Computed values

A surface Rh atom (bonded to 9 Rh, and to O of the adsorbate; 0.1 Å above the adsorbate-free surface's top heavy atom) beside intact adsorbed HCOOH on clean (111) surface of rhodium (areal coverage of 1.01 per square nanometer) was studied in PBEsol ΔSCF on r2SCAN+rVV10 geometries (remark: at best metastable, as a reacted form is lower), where its core-level Rh 3d5/2 binding energy (from the Fermi level, calibrated to one measured line) equals 307.06 eV and its core-level Rh 3d5/2 binding-energy shift (relative to the substrate's own line) equals -0.16 eV.